At the CCSD(T)//PBE0-D3(BJ) level, the gas-phase reaction SiHBr3 → SiHBr2 + Br (remark: not checked against measurements) shows a reaction enthalpy at 298 K of 377.4 kJ/mol.

According to rev-vdW-DF2, the CH3NCH adsorbate on a Si/Ti-terminated (131) slab of C54-type TiSi2 (bulk axes a < b < c) has a net Bader charge on the adsorbate of -1.50 e, a work function change on adsorption (one adsorbate per 1.11 nm²) of -0.49 eV and a highest harmonic wavenumber of the adsorbate of 3016 cm-1.

At the PBEsol on rescaled r2SCAN geometries level, a free-standing (100) slab, 4.02 nm thick, of NTi (Fm-3m) (thickness 19 ML, temperature 300 K, current direction [011]) (remark: not checked against measurements) shows a ballistic conductance per width (Fermi level shifted by -0.2 eV) of 59.0 G₀/nm, a ballistic conductance per width (Fermi level shifted by -0.1 eV) of 60.8 G₀/nm, a ballistic conductance per width (Fermi level shifted by +0.1 eV) of 64.5 G₀/nm and a ballistic conductance per width (Fermi level shifted by +0.2 eV) of 67.4 G₀/nm.

At the DFT (r2SCAN) level, the Σ11 (7 7 10)/(1 1 14)[1-10] asymmetric tilt grain boundary in bcc Mo (remark: not checked against measurements) shows a work of separation of 4.53 J/m².

At the r2SCAN+rVV10 level, hydroxylated monoclinic HfO2(001) with a bridging OH coverage of 7.6 per nm², in which 5.7 OH per nm² have been replaced by Cl (1.05 nm² supercell) shows a mean Bader charge (added Cl bonded to 2 Hf) of -0.68 e and a mean Cl-Hf bond length (added Cl bonded to 2 Hf) of 2.600 Å.

At the ωB97M-V/SMD//B3LYP-D4 with no outer waters level, aqueous-phase [In(C6H4O2)(OH)(H2O)3] (octahedral, singlet, ligand bound by 2 phenolic O; ligand, in any protonation state: catecholate) shows an intrinsic atomic orbital charge on In of 1.58 e, an intrinsic atomic orbital charge on the catecholate ligand of -1.39 e, a mean intrinsic atomic orbital charge per water ligand of 0.15 e, an intrinsic atomic orbital charge on the hydroxide ligand of -0.62 e and an intrinsic atomic orbital charge on the most positive H of 0.435 e.

According to r2SCAN-D4//ωB97X-D3(BJ), dissociative ionization of gaseous AlCl3(AsH3) into AlCl2(AsH3) + Cl⁺ + 2 e⁻ by electron impact (remark: not checked against measurements) has a thermochemical threshold energy at 0 K of 18.08 eV.

At the r2SCAN-D4//PBE0-D3(BJ) level, the gas-phase reaction Sc(OEt)3 + NH3 → Sc(NH2)(OEt)2 + EtOH (remark: not checked against measurements) shows a reaction enthalpy at 298 K of 75.3 kJ/mol.